Computed values

| Formula | Space group | System | Functional | Remark | Overall reaction energy per atom removed [eV] |
|---|---|---|---|---|---|
| fluorinated m-HfO2(-111) with 18.3 F/nm² | - | reaction Hf* + 4 F* + 4 Htfac(g) → Hf vacancy + Hf(tfac)4(g) + 4 HF(g) (tfac = trifluoroacetylacetonate) at a top Hf atom (originally bonded to 6 F; already out on the surface, 6.3 Å from its lattice site), for a reconstructed variant of the surface, lateral cell area 1.31 nm² | RPBE//r2SCAN+rVV10 | r2SCAN+rVV10 missed its lab check on which materials etch; the surface has many rebuilt forms, and lower ones may exist; the surface is metastable, as it has a lower form | 2.58 |
| (100) crystal plane of beta-phase ZrF4, as a surface | - | reaction Zr* + 4 F* + 4 H2O(g) → Zr vacancy + Zr(OH)4(g) + 4 HF(g) at a top Zr atom (originally bonded to 6 F), A = 1.54 nm² per surface cell | RPBE//r2SCAN+rVV10 | r2SCAN+rVV10 missed its lab check on which materials etch | 3.15 |
| InF3(01-12) | - | reaction In* + 3 F* + iPrOH(g) → In vacancy + InF2(OiPr)(g) + HF(g) at a top In atom (originally bonded to 6 F), 1.17 nm² cell | rev-vdW-DF2//r2SCAN+rVV10 | r2SCAN+rVV10 missed its lab check on which materials etch | 4.41 |
| bulk crystalline SnF4 | I4/mmm | etch reaction SnF4(s) + 4 CH3COOH(g) → Sn(CH3COO)4(g) + 4 HF(g) | r2SCAN+rVV10 | - | 1.42 |
| fluorinated (110) surface of rutile SnO2 bearing 9.3 F atoms per nm² | - | reaction Sn* + 4 F* + 2 CO(g) → Sn vacancy + SnF4(CO)2(g) at a top Sn atom (originally bonded to 5 O and 1 F), A = 1.29 nm² per surface cell | ωB97M-V//r2SCAN+rVV10 | not checked against measurements; sensitive to the slab's thickness | 5.52 |
| bulk CuCl | F-43m | etch reaction CuCl(s) + H2(g) → CuH(g) + HCl(g) | RPBE//r2SCAN+rVV10 | only r2SCAN+rVV10 has a lab check's verdict | 2.21 |
| bulk PdCl2 | Pnnm | etch reaction PdCl2(s) + 2 HNMe2(g) → Pd(NMe2)2(g) + 2 HCl(g) | RPBE//r2SCAN+rVV10 | only r2SCAN+rVV10 has a lab check's verdict | 2.19 |
| bulk crystalline LaCl3 | P63/m | etch reaction LaCl3(s) + 2 THF(g) → LaCl3(THF)2(g) | HSE06-D3(BJ)//r2SCAN+rVV10 | only r2SCAN+rVV10 has a lab check's verdict | 1.28 |
| YF3(010) | - | reaction Y* + 3 F* + 3 SiI4(g) → Y vacancy + YI3(g) + 3 SiFI3(g) at a top Y atom (originally bonded to 8 F), 1.66 nm² cell | rev-vdW-DF2//r2SCAN+rVV10 | r2SCAN+rVV10 missed its lab check on which materials etch | 4.64 |
| NiCl2(10-14) + 1 NiCl2 unit | - | reaction Ni* + 2 Cl* + 2 H2(g) → NiH2(g) + 2 HCl(g) at the added Ni atom (originally bonded to 4 Cl), A = 1.44 nm² per surface cell | r2SCAN+rVV10 | this method missed its lab check on which materials etch; another spin state is close in energy | 4.57 |
| bare CaO(100) | - | reaction Ca* + 2 HCl(g) + CO(g) → Ca vacancy holding 2 H + CaCl2(CO)(g) at a top Ca atom (originally bonded to 5 O), 1.37 nm² cell | rev-vdW-DF2//r2SCAN+rVV10 | not checked against measurements | -0.14 |
| bulk crystalline Ga2O3 | C2/m | etch reaction 1/2 Ga2O3(s) + 3 HCl(g) + DME(g) → GaCl3(DME)(g) + 1.5 H2O(g) (DME = 1,2-dimethoxyethane) | HSE06-D3(BJ)//r2SCAN+rVV10 | only r2SCAN+rVV10 has a lab check's verdict | -1.13 |